DFT results

According to rev-vdW-DF2, H2 adsorbed on Mo(110) precovered with 12.5 NH per nm² (1.12 nm² cell) has an adsorbate net charge from Bader charge analysis of -0.03 e, a change in surface work function after adsorption of 0.04 eV and a highest-frequency harmonic mode of the adsorbate of 4157 cm-1.

At the rev-vdW-DF2 level, CH2OH adsorbed on Rh(111) precovered with 1.3 hfac per nm² (1.57 nm² cell, hfac: hexafluoroacetylacetonate) shows an adsorbate net charge from Bader charge analysis of 0.02 e, a change in surface work function after adsorption of -0.20 eV and a highest-frequency harmonic mode of the adsorbate of 3234 cm-1.

At the rev-vdW-DF2 level, O₃ on Cl-precovered Ru(0001) (5.9 Cl/nm²) (slab cell with a surface area of 1.02 nm²) (remark: an adsorbed state may be short-lived; it may split as it lands) shows an adsorbate net charge from Bader charge analysis of -0.78 e, a change in surface work function after adsorption of 0.36 eV and a highest-frequency harmonic mode of the adsorbate of 813 cm-1.

According to rev-vdW-DF2, CH₃CHCHC on Ir(100) has an adsorbate net charge from Bader charge analysis of -0.29 e, a ΔΦ (after minus before adsorption) at one adsorbate per 1.19 nm² of -0.66 eV and a highest-frequency harmonic mode of the adsorbate of 3025 cm-1.